rev-vdW-DF2 run on amorphous SiO2 with 4.1 OH per nm², band of the O-H stretch of weakly hydrogen-bonded OH bonded to Si (2 modes per cell) at the reacting site before the step O-H* + O-HfCl3* → (O)2HfCl2* + HCl (earlier: HfCl4 binds at O-H and loses Cl as HCl), 1.5 nm² cell (remark: one small patch, and a learned potential made the glass) finished: mean internuclear distance r of the bonds taking part in the stretch = 0.976 Å
rev-vdW-DF2 run on 2×1-reconstructed (100) face of silicon with one hydrogen atom chemisorbed on every dimer atom, band of the C-H stretch of CH3 bonded to N (one mode per cell) at the reacting site after the step Si-H* + Hf(NEtMe)4 → Si-NEtMe* + HfH(NEtMe)3, 1.2 nm² per periodic cell (remark: the product may have lower forms) finished: mean internuclear distance r of the bonds taking part in the stretch = 1.105 Å